DFT results

Compound, Space group, Case, Theory, Maximum long-time d-shell magnetic moment in the paramagnetic phase [μ_B], Maximum instantaneous local moment of a d shell [μ_B]
tetragonal MoCuAl2, "P4/mmm, tetragonal", "In substituting for Al, 6.25% In doping", PBEsol+DMFT, 0.372, 1.725